Simulation summary

Formula	System	Method	Remark	Result
Si vacancy with added 3 H near the interface of Si3N4 on Si(001)	Si side of interface 1, d = 3.8 Å	DFT (r2SCAN)	one site in one model; the defect moves or rebonds away from this site; includes a wider rearrangement of the stack; the carrier is trapped on other atoms nearby; not checked against measurements	binding energy (positive if bound) relative to 3 free H atoms (charge 0 before and after) 8.96 eV; binding energy (positive if bound) relative to 3 free H atoms (Fermi level at the VBM of Si) 9.06 eV
V_Ga + 3H complex near the amorphous Al2O3/amorphous InGaZnO4 interface	2.2 Å from interface 1 on the amorphous InGaZnO4 side	DFT (r2SCAN)	one site in one model; includes a wider rearrangement of the stack; not checked against measurements	binding energy (positive if bound) relative to 3 free H atoms (charge +3 before and after) 13.39 eV; binding energy (positive if bound) relative to 3 free H atoms (charge +2 before and after) 13.64 eV; binding energy (positive if bound) relative to 3 free H atoms (charge +1 before and after) 12.74 eV; binding energy (positive if bound) relative to 3 free H atoms (Fermi level at the VBM of amorphous InGaZnO4) 13.42 eV